Simulation summary

HfSSe, ultrathin sheet, ε_biax = -1% in plane | LDA | E_vac − E_CBM 5.30 eV
Sb4S3Te3, ultrathin sheet | PBE | E_vac − E_CBM 4.86 eV
ZrTiS2Se2, ultrathin sheet | r2SCAN | E_vac − E_CBM 5.52 eV
WMoS4, ultrathin sheet, ε_biax = -0.5% in plane | PBEsol | E_vac − E_CBM 4.09 eV
InI, sheet | LDA | E_vac − E_CBM 2.86 eV
Ge2SSe, ultrathin sheet | HSE06 | E_vac − E_CBM 3.14 eV
NbWReS6, ultrathin sheet, ε_biax = +3.6% in plane | HSE06@PBE | E_vac − E_CBM 4.60 eV
GaGe2SbS5, ultrathin sheet | r2SCAN (remark: doubtful) | E_vac − E_CBM 4.95 eV
MoSTe, ultrathin sheet | HSE06 (remark: doubtful) | E_vac − E_CBM 3.12 eV
Bi3Sb3Se2STe6, ultrathin sheet, uniaxial strain of +3% in the sheet plane, transverse to the shortest primitive vector | PBE (remark: doubtful) | E_vac − E_CBM 5.05 eV
BN, ultrathin sheet, ε_biax = +0.8% in plane | r2SCAN | E_vac − E_CBM 0.81 eV
Sn3S4Se2, ultrathin sheet | r²SCAN+rVV10 (remark: doubtful) | E_vac − E_CBM 5.07 eV
GeCrTe3, sheet, +3.6% biaxial strain in its plane | TPSS | E_vac − E_CBM 4.58 eV
PtSSe, ultrathin sheet | WC (remark: doubtful) | E_vac − E_CBM 4.63 eV
HfZrSeS3O2, sheet | HSEsol (remark: doubtful) | E_vac − E_CBM 3.65 eV
Sb2S3, sheet, +1% biaxial strain in its plane | HSE06 | E_vac − E_CBM 4.58 eV